Computed values

Task: estimate the SevenNet-l3i5 (machine-learned potential) result for CeTeF (space group P63/mmc).
Answer: elastic constant C44 32.15 GPa, Poisson's ratio (Hill average) 0.247, longitudinal speed of sound in a polycrystal 3.645 km/s, transverse speed of sound in a polycrystal 2.114 km/s and elastic Debye temperature 246.7 K

Task: estimate the SevenNet-l3i5 (machine-learned potential) result for CdHg4Se2Te3 (space group I-4m2).
Answer: elastic constant C44 16.72 GPa, Poisson's ratio (Hill average) 0.356, longitudinal speed of sound in a polycrystal 2.752 km/s, transverse speed of sound in a polycrystal 1.301 km/s and elastic Debye temperature 134.1 K

Q: What does PET-OMat-S (machine-learned potential) give for Hf4 Ni1 Ta5 (space group P4/mmm)?
A: The elastic constant C44 is 49.50 GPa, the Poisson's ratio (Hill average) is 0.426, the longitudinal speed of sound in a polycrystal is 3.389 km/s, the transverse speed of sound in a polycrystal is 1.213 km/s and the elastic Debye temperature is 153.3 K.

Task: estimate the MACE-MPA-0 (machine-learned potential) result for Mo7 Nb1 (space group P4/mmm).
Answer: elastic constant C44 81.15 GPa, Poisson's ratio (Hill average) 0.341, longitudinal speed of sound in a polycrystal 6.717 km/s, transverse speed of sound in a polycrystal 3.297 km/s and elastic Debye temperature 437.7 K

Q: What does MEAM (force field) give for Cr3 Fe1 (space group P6_3/mmc)?
A: The elastic constant C44 is 27.68 GPa, the Poisson's ratio (Hill average) is 0.416, the longitudinal speed of sound in a polycrystal is 5.558 km/s, the transverse speed of sound in a polycrystal is 2.107 km/s and the elastic Debye temperature is 310.7 K.

Task: estimate the SevenNet-l3i5 (machine-learned potential) result for Mn1 Nb2 Zr1 (space group P4/mmm).
Answer: elastic constant C44 26.30 GPa, Poisson's ratio (Hill average) 0.406, longitudinal speed of sound in a polycrystal 4.797 km/s, transverse speed of sound in a polycrystal 1.912 km/s and elastic Debye temperature 246.4 K

Q: What does PET-OMat-S+D3(BJ) (machine-learned potential) give for Bi1 Ge1 I6 Rb1 (space group P312)?
A: The elastic constant C44 is 4.65 GPa, the Poisson's ratio (Hill average) is 0.388, the longitudinal speed of sound in a polycrystal is 1.894 km/s, the transverse speed of sound in a polycrystal is 0.811 km/s and the elastic Debye temperature is 76.71 K.

Task: estimate the PET-MAD-S 1.6 (machine-learned potential) result for Pb11 Si1 Sn2 (space group R3m).
Answer: elastic constant C44 11.03 GPa, Poisson's ratio (Hill average) 0.338, longitudinal speed of sound in a polycrystal 2.550 km/s, transverse speed of sound in a polycrystal 1.263 km/s and elastic Debye temperature 124.6 K

Task: estimate the MACE-MPA-0 (machine-learned potential) result for Ca1 Ga6 Ir1 (space group P4/mmm).
Answer: elastic constant C44 31.64 GPa, Poisson's ratio (Hill average) 0.319, longitudinal speed of sound in a polycrystal 3.870 km/s, transverse speed of sound in a polycrystal 1.995 km/s and elastic Debye temperature 247.1 K

Q: What does EAM (force field) give for Cu5 Pt3 (space group P4/mmm)?
A: The elastic constant C44 is 76.10 GPa, the Poisson's ratio (Hill average) is 0.377, the longitudinal speed of sound in a polycrystal is 3.882 km/s, the transverse speed of sound in a polycrystal is 1.723 km/s and the elastic Debye temperature is 251.0 K.

Task: estimate the MACE-MPA-0 (machine-learned potential) result for Cd3 Hg1 S2 Te2 (space group R3m).
Answer: elastic constant C44 11.80 GPa, Poisson's ratio (Hill average) 0.347, longitudinal speed of sound in a polycrystal 3.181 km/s, transverse speed of sound in a polycrystal 1.540 km/s and elastic Debye temperature 163.3 K

Task: estimate the EAM (force field) result for Cu1 Mo2 Ti3 (space group P-3m1).
Answer: elastic constant C44 50.33 GPa, Poisson's ratio (Hill average) 0.305, longitudinal speed of sound in a polycrystal 5.667 km/s, transverse speed of sound in a polycrystal 3.004 km/s and elastic Debye temperature 394.9 K